DFT results

elpasolite Cs₂LiYCl₆ (Fm3̄m, no. 225), under uniaxial strain of +2% in the [110] direction | DFT (r2SCAN) | lowest zone-centre optic mode frequency (negative when imaginary): 40.42 cm^-1 | average ε∞: 2.791 | n_avg (long-wavelength limit, mean over directions): 1.671 [measured: unstrained Cs2LiYCl6 (Fm-3m): refractive index 1.81 (at 305 nm)]
Hg5S3Te2 (R3m) | DFT (r2SCAN) | lowest zone-centre optic mode frequency (negative when imaginary): 11.69 cm^-1
HfN (P6₃/mmc, no. 194), under uniaxial strain of -1.6% in the [0001] direction | PET-MAD-S 1.6 (machine-learned potential) | lowest zone-centre optic mode frequency (negative when imaginary): 136.5 cm^-1
SnSi₇ (Pm, no. 6), (100) biaxial strain, ε = -0.75% | DFT (PBE) | lowest zone-centre optic mode frequency (negative when imaginary): 31.48 cm^-1
Sc3In2N5 (I4/mmm) | PET-OMAD-S (machine-learned potential) | lowest zone-centre optic mode frequency (negative when imaginary): 94.80 cm^-1
HfNbTa2Mo4 (P4/mmm) | DFT (PBEsol) | lowest zone-centre optic mode frequency (negative when imaginary): 101.0 cm^-1
EuGe2-type CaSi₂ (P3̄m1, no. 164) | DFT (r2SCAN) | lowest zone-centre optic mode frequency (negative when imaginary): 180.1 cm^-1
HfSSe, ultrathin sheet, biaxial strain ε∥ = +0.5% | DFT (LDA) | lowest zone-centre optic mode frequency (negative when imaginary): 108.3 cm^-1
RbLaSn₂O₆ (P4/mmm, no. 123) | SevenNet-l3i5 (machine-learned potential) | lowest zone-centre optic mode frequency (negative when imaginary): 28.35 cm^-1
TiSi (Cmmm, no. 65), under uniaxial strain of -3.6% in the [001] direction | DFT (PBE) | lowest zone-centre optic mode frequency (negative when imaginary): 138.1 cm^-1
AuTlTe2 (I-4m2) | PBEsol+D4 | lowest zone-centre optic mode frequency (negative when imaginary): 43.79 cm^-1
BN (P6̄m2, no. 187), +2% biaxial strain in (0001), no Poisson relaxation | GFN1-xTB (tight binding) | lowest zone-centre optic mode frequency (negative when imaginary): 14.06 cm^-1
TiAl3-type Pd₃Ta | MACE-MPA-0 (machine-learned potential) | lowest zone-centre optic mode frequency (negative when imaginary): 103.2 cm^-1
HfZr₂SnO₈ (P4̄m2, no. 115) | MACE-MPA-0 (machine-learned potential) | lowest zone-centre optic mode frequency (negative when imaginary): -82.11 cm^-1
NaBaCeAsO₆ (F4̄3m, no. 216), -4.5% biaxial strain in (001), no Poisson relaxation | DFT (PBEsol) | lowest zone-centre optic mode frequency (negative when imaginary): -150.8 cm^-1 | average ε∞: 4.829 | n_avg (long-wavelength limit, mean over directions): 2.197 | birefringence (ne − no): -0.013
Nb₂Mo₄IrPt (Pm, no. 6) | PET-OMAD-S (machine-learned potential) | lowest zone-centre optic mode frequency (negative when imaginary): 87.04 cm^-1
Hg₃Zn₂Se₂Te₃ (R3m, no. 160) | DFT (PBE) | lowest zone-centre optic mode frequency (negative when imaginary): 16.62 cm^-1
ZrSe₂ (P3̄m1, no. 164), uniaxial [11̄00] strain of +2%, laterally clamped | PBE+D3(BJ) | lowest zone-centre optic mode frequency (negative when imaginary): 100.3 cm^-1
chalcopyrite AgGaS₂ | DFT (LDA) | lowest zone-centre optic mode frequency (negative when imaginary): 31.11 cm^-1
cubic LaAlO₃ (Pm3̄m, no. 221), (111) biaxial strain, ε = +4.5% | DFT (PBEsol) | lowest zone-centre optic mode frequency (negative when imaginary): 77.98 cm^-1
SnPtSe₄, ultrathin sheet | DFT (PBE) | lowest zone-centre optic mode frequency (negative when imaginary): 77.89 cm^-1
ZrSiO₄ (F4̄3m, no. 216), (110) biaxial strain, ε = -1.5% | DFT (PBEsol) | lowest zone-centre optic mode frequency (negative when imaginary): -52.20 cm^-1
InAlAsSb (P3m1, no. 156), (101̄0) biaxial strain, ε = +1.5% | DFT (LDA) | lowest zone-centre optic mode frequency (negative when imaginary): 45.67 cm^-1
periclase (MgO), (111) biaxial strain, ε = -0.8% | DFT (PBE) | lowest zone-centre optic mode frequency (negative when imaginary): 384.6 cm^-1 | average ε∞: 3.147 | n_avg (long-wavelength limit, mean over directions): 1.774 | birefringence (ne − no): 0.005 [measured: unstrained MgO (Fm-3m): electronic permittivity 3.01, refractive index 1.715 (at 1529.52 nm, 296.45 K)]
rock-salt ScN (Fm-3m), +2.4% uniaxial strain along [110] | PET-MAD-S 1.6 (machine-learned potential) | lowest zone-centre optic mode frequency (negative when imaginary): 331.2 cm^-1
NiAs2 (Fm-3m) | MACE-MPA-0 (machine-learned potential) | lowest zone-centre optic mode frequency (negative when imaginary): 129.9 cm^-1
alpha-NiS (P6₃/mmc, no. 194), uniaxial [11̄00] strain of +2%, laterally clamped | SevenNet-l3i5 (machine-learned potential) | lowest zone-centre optic mode frequency (negative when imaginary): 81.50 cm^-1
Sr₂PdO₃ (Immm, no. 71), (001) biaxial strain, ε = +1.2% | PET-OMat-S (machine-learned potential) | lowest zone-centre optic mode frequency (negative when imaginary): -101.3 cm^-1
Ge5C7 (Pmm2) | PET-OMAD-S (machine-learned potential) | lowest zone-centre optic mode frequency (negative when imaginary): 69.90 cm^-1
W2GeSi3 (Cmmm), -1% uniaxial strain along [100] | SevenNet-0 (machine-learned potential) | lowest zone-centre optic mode frequency (negative when imaginary): 70.01 cm^-1
wurtzite AlN (P6₃mc, no. 186), cell parameters taken from GaN | PET-MAD-S 1.6+D3(BJ) (machine-learned potential) | lowest zone-centre optic mode frequency (negative when imaginary): 245.1 cm^-1
Cd2SSe (P-4m2) | DFT (PBE) | lowest zone-centre optic mode frequency (negative when imaginary): 46.52 cm^-1